Simulation summary

At the r²SCAN level, Al5Mg6Na5S20Zn4 in I-4 shows a net magnetic moment μ of 0.00 μ_B/atom.
At the r²SCAN level, Bi2Cd2O7 in Fd-3m shows a net magnetic moment μ of 0.00 μ_B/atom.
According to r²SCAN, NTa3 in I4/mmm has a net magnetic moment μ of 0.00 μ_B/atom.
According to r²SCAN, BeTa2 in I4/mcm has a net magnetic moment μ of 0.00 μ_B/atom.
At the r²SCAN level, Sc6CoTe2 in P-62m shows a net magnetic moment μ of 0.00 μ_B/atom.
At the r²SCAN level, B6GaTa2Zr2 in P3m1 shows a net magnetic moment μ of 0.00 μ_B/atom.
According to r²SCAN, Ta6C5 in C2/m has a net magnetic moment μ of 0.00 μ_B/atom.
According to r²SCAN, GaTb3Zn2 in P-3m1 (remark: 4f moments left out) has a net magnetic moment μ of 0.00 μ_B/atom.